First-principles data

A neutral Mo-on-Si antisite (next to 6 Co, 1 Mo and 6 Si) in MoCo3Si4 (space group R3) (32-atom cell) was studied in DFT-r2SCAN, where its mean outward NN displacement Δr around the defect equals 0.047 angstrom and its maximum atomic displacement in the host lattice equals 0.224 angstrom.
Within DFT-r2SCAN, neutral antisite indium on the aluminum sublattice (site 2 of 3) in tetragonal Sr2Zn3InAl4 (space group P-4m2, #115) (calculated in a cell of 30 atoms) is found to have a mean outward NN displacement Δr around the defect of 0.091 angstrom and a maximum atomic displacement in the host lattice of 0.092 angstrom.